α-AlF3 (11-20), reaction Al* + TMEDA(g) → Al(TMEDA)* (TMEDA = tetramethylethylenediamine) at a top Al atom (originally bonded to 5 F), simulation cell with a 1.39 nm² cross-section parallel to the surface; HSE06-D3(BJ)//r²SCAN+rVV10 (remark: not checked against measurements); energy change on ligand uptake: -2.89 eV
β-ZrF4(100) with one additional formula unit of ZrF4, reaction Zr(OiPr)* + F* + iPrOH(g) → Zr(OiPr)2* + HF(g) at the added Zr atom (originally bonded to 6 F), simulation cell with a 1.54 nm² cross-section parallel to the surface; rev-vdW-DF2//r²SCAN+rVV10 (remark: not checked against measurements; a state may be metastable); energy change on ligand uptake: -0.06 eV
ZrO2(-111) (monoclinic, fluorinated surface, 18.0 F/nm²), reaction ZrI* + F* + HI(g) → ZrI2* + HF(g) at a top Zr atom (originally bonded to 6 F; already out on the surface, 6.4 Å from its lattice site), reconstructed surface, 1.33 nm² cell; rev-vdW-DF2//r²SCAN+rVV10 (remark: not checked against measurements; a state may be metastable; the surface has many rebuilt forms, and lower ones may exist; the surface is metastable, as it has a lower form); energy change on ligand uptake: 0.40 eV
amorphous SiO2 with 1.4 free OH per nm², reaction Si(Me2amd)2* + H(Me2amd)(g) → Si(Me2amd)3* + H* (on O) (Me2amd = N,N'-dimethylacetamidinate) at a top Si atom (originally bonded to 4 O), 1.45 nm² cell; RPBE//r²SCAN+rVV10 (remark: not checked against measurements; a state may be metastable; another Si also takes a fifth neighbour, which the equation doesn't show; one patch of a glass that a learned potential made; the site is in a strained three-membered ring; the surface is metastable, as it has a lower form); energy change on ligand uptake: 1.38 eV
(110) surface of CuCl, reaction Cu* + Cl* + Hdmae(g) → Cu(dmae)* + HCl(g) (dmae = 2-dimethylaminoethoxide) at a top Cu atom (originally bonded to 3 Cl), simulation cell with a 1.60 nm² cross-section parallel to the surface; RPBE//r²SCAN+rVV10 (remark: not checked against measurements; the whole slab distorted, so it may not be the real surface); energy change on ligand uptake: 1.11 eV
ScF3(100) surface at a six-coordinate site, reaction Sc(NMe2)* + F* + Ga(NMe2)3(g) → Sc(NMe2)2* + GaF(NMe2)2(g) at a top Sc atom (originally bonded to 6 F), simulation cell with a 1.62 nm² cross-section parallel to the surface; RPBE//r²SCAN+rVV10 (remark: not checked against measurements; a state may be metastable); energy change on ligand uptake: 1.12 eV
HfF4(-111), reaction Hf* + F* + Sn(acac)2(g) → Hf(acac)* + SnF(acac)(g) at a top Hf atom (originally bonded to 6 F), 1.78 nm² cell; HSE06-D3(BJ)//r²SCAN+rVV10 (remark: not checked against measurements); energy change on ligand uptake: -1.09 eV
(100) surface of AgCl, reaction Ag* + DME(g) → Ag(DME)* (DME = 1,2-dimethoxyethane) at a top Ag atom (originally bonded to 4 Cl), simulation cell with a 1.81 nm² cross-section parallel to the surface; RPBE//r²SCAN+rVV10 (remark: not checked against measurements; the whole slab distorted, so it may not be the real surface); energy change on ligand uptake: 0.41 eV
fluorinated anatase TiO2(101) surface bearing 10.3 F per nm², reaction Ti(NMe2)* + F* + Ga(NMe2)3(g) → Ti(NMe2)2* + GaF(NMe2)2(g) at a top Ti atom (originally bonded to 4 O and 2 F), simulation cell with a 1.16 nm² cross-section parallel to the surface; RPBE//r²SCAN+rVV10 (remark: not checked against measurements; a state may be metastable); energy change on ligand uptake: 1.28 eV
LaF3(0001), reaction La* + F* + NH3(g) → La(NH2)* + HF(g) at a top La atom (originally bonded to 9 F), 1.33 nm² cell; r²SCAN+rVV10 (remark: not checked against measurements); energy change on ligand uptake: 1.53 eV
SnF4(001), reaction SnBr* + F* + HBr(g) → SnBr2* + HF(g) at a top Sn atom (originally bonded to 6 F), 1.65 nm² cell; ωB97M-V//r²SCAN+rVV10 (remark: not checked against measurements; a state may be metastable); energy change on ligand uptake: 0.65 eV
(111) surface of BaF2, reaction Ba* + F* + HCl(g) → BaCl* + HF(g) at a top Ba atom (originally bonded to 7 F), simulation cell with a 1.48 nm² cross-section parallel to the surface; HSE06-D3(BJ)//r²SCAN+rVV10 (remark: not checked against measurements); energy change on ligand uptake: -0.45 eV
NiF2(110), reaction Ni(py)* + pyridine(g) → Ni(py)2* (py = pyridine) at a top Ni atom (originally bonded to 5 F), 1.20 nm² cell; r²SCAN+rVV10 (remark: not checked against measurements; a state may be metastable); energy change on ligand uptake: -0.43 eV
(10-14) surface of MgCl2, reaction Mg(acnac)* + Cl* + Hacnac(g) → Mg(acnac)2* + HCl(g) (acnac = 4-iminopent-2-en-2-olate) at a top Mg atom (originally bonded to 5 Cl), simulation cell with a 1.56 nm² cross-section parallel to the surface; r²SCAN+rVV10 (remark: not checked against measurements); energy change on ligand uptake: 0.18 eV
α-PdCl2(110), reaction Pd* + Cl* + H2(g) → PdH* + HCl(g) at a top Pd atom (originally bonded to 4 Cl), 1.55 nm² cell; rev-vdW-DF2//r²SCAN+rVV10 (remark: not checked against measurements); energy change on ligand uptake: 0.79 eV
β-ZrF4(100) with one additional formula unit of ZrF4, reaction Zr(NMe2)3* + F* + HNMe2(g) → Zr(NMe2)4* + HF(g) at the added Zr atom (originally bonded to 6 F), simulation cell with a 1.54 nm² cross-section parallel to the surface; rev-vdW-DF2//r²SCAN+rVV10 (remark: not checked against measurements; a state may be metastable); energy change on ligand uptake: 1.61 eV